Calculated properties

At the SG4 level, the (001) surface of PtCuAl4 (C2/m) (7.0 Å film) shows a density of states N(E) averaged over approximately E_F ± 0.2 eV of 0.424 states/eV per atom.